HSE06 hybrid DFT predicts that Zn<sub>2</sub>TiSnO<sub>6</sub> (No. 146) (remark: doubtful: it includes the strain energy of another functional's geometry) has an energy of mixing from ZnTiO3 and ZnSnO3 in the R3c structure of 12.92 meV/atom.